Computed values

At the r²SCAN with spin–orbit coupling level, RbBiMgTe$_{3}$ (P2$_{1}$/m) shows a valence-band spin-splitting energy of 0.00 meV, a coefficient α of the SOC-induced valence-band spin splitting of 0.00 eV Å, a spin-orbit-induced spin splitting in the conduction band of 0.00 meV and a conduction-band spin-splitting constant α of 0.00 eV Å.

At the r²SCAN with spin–orbit coupling level, Cs$_{2}$BO$_{2}$(OH) (Pnma) shows a valence-band spin-splitting energy of 0.00 meV, a coefficient α of the SOC-induced valence-band spin splitting of 0.00 eV Å, a spin-orbit-induced spin splitting in the conduction band of 0.00 meV and a conduction-band spin-splitting constant α of 0.00 eV Å.

According to r²SCAN with spin–orbit coupling, BaWN3 (P1) has a valence-band spin-splitting energy of 0.00 meV, a coefficient α of the SOC-induced valence-band spin splitting of 0.07 eV Å and a spin-orbit-induced spin splitting in the conduction band of 180 meV.

According to r²SCAN with spin–orbit coupling, Y$_{2}$GeO$_{5}$ (Pnma) has a valence-band spin-splitting energy of 0.00 meV, a coefficient α of the SOC-induced valence-band spin splitting of 0.00 eV Å, a spin-orbit-induced spin splitting in the conduction band of 0.00 meV and a conduction-band spin-splitting constant α of 0.00 eV Å.

At the r²SCAN with spin–orbit coupling level, Ca$_{3}$BN$_{3}$ (P6$_{3}$/m) shows a valence-band spin-splitting energy of 0.00 meV, a coefficient α of the SOC-induced valence-band spin splitting of 0.00 eV Å, a spin-orbit-induced spin splitting in the conduction band of 0.00 meV and a conduction-band spin-splitting constant α of 0.00 eV Å.

At the r²SCAN with spin–orbit coupling level, La$_{3}$Y$_{2}$Ga$_{3}$O$_{12}$ (Ia-3d) shows a valence-band spin-splitting energy of 0.00 meV, a coefficient α of the SOC-induced valence-band spin splitting of 0.00 eV Å, a spin-orbit-induced spin splitting in the conduction band of 0.00 meV and a conduction-band spin-splitting constant α of 0.00 eV Å.

At the r²SCAN with spin–orbit coupling level, KVO$_{2}$(IO$_{3}$)$_{2}$ (P2$_{1}$/c) shows a valence-band spin-splitting energy of 0.00 meV, a coefficient α of the SOC-induced valence-band spin splitting of 0.00 eV Å, a spin-orbit-induced spin splitting in the conduction band of 0.00 meV and a conduction-band spin-splitting constant α of 0.00 eV Å.

At the r²SCAN with spin–orbit coupling level, C$_{20}$H$_{36}$N$_{4}$O$_{4}$P$_{2}$S$_{4}$ (P-1) shows a valence-band spin-splitting energy of 0.00 meV, a coefficient α of the SOC-induced valence-band spin splitting of 0.00 eV Å, a spin-orbit-induced spin splitting in the conduction band of 0.00 meV and a conduction-band spin-splitting constant α of 0.00 eV Å.

According to r²SCAN with spin–orbit coupling, CsTl2Zn2Cl7 (R32) has a valence-band spin-splitting energy of 6 meV, a coefficient α of the SOC-induced valence-band spin splitting of 0.08 eV Å and a spin-orbit-induced spin splitting in the conduction band of 11 meV.

According to r²SCAN with spin–orbit coupling, Mg2GeSe4 (I-42m) has a valence-band spin-splitting energy of 0.00 meV, a coefficient α of the SOC-induced valence-band spin splitting of 0.10 eV Å and a spin-orbit-induced spin splitting in the conduction band of 0.00 meV.

At the r²SCAN with spin–orbit coupling level, Pb$_{7}$TeO$_{13}$ (R3m) shows a valence-band spin-splitting energy of 5 meV and a spin-orbit-induced spin splitting in the conduction band of 0.00 meV.

According to r²SCAN with spin–orbit coupling, K2AgVS4 (Fddd) has a valence-band spin-splitting energy of 0.00 meV, a coefficient α of the SOC-induced valence-band spin splitting of 0.00 eV Å, a spin-orbit-induced spin splitting in the conduction band of 0.00 meV and a conduction-band spin-splitting constant α of 0.00 eV Å.

According to r²SCAN with spin–orbit coupling, Na$_{2}$HgZrSe$_{4}$ (P2/m) has a valence-band spin-splitting energy of 0.00 meV, a coefficient α of the SOC-induced valence-band spin splitting of 0.00 eV Å, a spin-orbit-induced spin splitting in the conduction band of 0.00 meV and a conduction-band spin-splitting constant α of 0.00 eV Å.

At the r²SCAN with spin–orbit coupling level, NaP$_{5}$ (Pnma) shows a valence-band spin-splitting energy of 0.00 meV, a coefficient α of the SOC-induced valence-band spin splitting of 0.00 eV Å, a spin-orbit-induced spin splitting in the conduction band of 0.00 meV and a conduction-band spin-splitting constant α of 0.00 eV Å.

At the r²SCAN with spin–orbit coupling level, C$_{10}$H$_{16}$ClN$_{2}$S$_{4}$Sb (P-1) shows a valence-band spin-splitting energy of 0.00 meV, a coefficient α of the SOC-induced valence-band spin splitting of 0.00 eV Å, a spin-orbit-induced spin splitting in the conduction band of 0.00 meV and a conduction-band spin-splitting constant α of 0.00 eV Å.

According to r²SCAN with spin–orbit coupling, Cs$_{2}$Th$_{2}$S$_{5}$ (Cmce) has a valence-band spin-splitting energy of 0.00 meV, a coefficient α of the SOC-induced valence-band spin splitting of 0.00 eV Å, a spin-orbit-induced spin splitting in the conduction band of 0.00 meV and a conduction-band spin-splitting constant α of 0.00 eV Å.

According to r²SCAN with spin–orbit coupling, KAsH (C2/m) has a valence-band spin-splitting energy of 0.00 meV, a coefficient α of the SOC-induced valence-band spin splitting of 0.00 eV Å, a spin-orbit-induced spin splitting in the conduction band of 0.00 meV and a conduction-band spin-splitting constant α of 0.00 eV Å.

According to r²SCAN with spin–orbit coupling, C$_{2}$O$_{5}$F$_{2}$ (P4$_{1}$2$_{1}$2) has a valence-band spin-splitting energy of 0.00 meV and a spin-orbit-induced spin splitting in the conduction band of 0.00 meV.

According to r²SCAN with spin–orbit coupling, Y2ZrS5 (Cmcm) has a valence-band spin-splitting energy of 0.00 meV, a coefficient α of the SOC-induced valence-band spin splitting of 0.00 eV Å, a spin-orbit-induced spin splitting in the conduction band of 0.00 meV and a conduction-band spin-splitting constant α of 0.00 eV Å.

At the r²SCAN with spin–orbit coupling level, KHf$_{2}$(AsO$_{4}$)$_{3}$ (R-3c) shows a valence-band spin-splitting energy of 0.00 meV, a coefficient α of the SOC-induced valence-band spin splitting of 0.00 eV Å, a spin-orbit-induced spin splitting in the conduction band of 0.00 meV and a conduction-band spin-splitting constant α of 0.00 eV Å.

According to r²SCAN with spin–orbit coupling, Y2VO4(PO4) (I-4m2) has a valence-band spin-splitting energy of 0.00 meV and a spin-orbit-induced spin splitting in the conduction band of 0.00 meV.

According to r²SCAN with spin–orbit coupling, C$_{13}$H$_{8}$N$_{4}$O (P-1) has a valence-band spin-splitting energy of 0.00 meV, a coefficient α of the SOC-induced valence-band spin splitting of 0.00 eV Å, a spin-orbit-induced spin splitting in the conduction band of 0.00 meV and a conduction-band spin-splitting constant α of 0.00 eV Å.

According to r²SCAN with spin–orbit coupling, C21H14BrNO (P-1) has a valence-band spin-splitting energy of 0.00 meV, a coefficient α of the SOC-induced valence-band spin splitting of 0.00 eV Å, a spin-orbit-induced spin splitting in the conduction band of 0.00 meV and a conduction-band spin-splitting constant α of 0.00 eV Å.

According to r²SCAN with spin–orbit coupling, LiPdPaTe3 (P21/m) has a valence-band spin-splitting energy of 0.00 meV, a coefficient α of the SOC-induced valence-band spin splitting of 0.00 eV Å, a spin-orbit-induced spin splitting in the conduction band of 0.00 meV and a conduction-band spin-splitting constant α of 0.00 eV Å.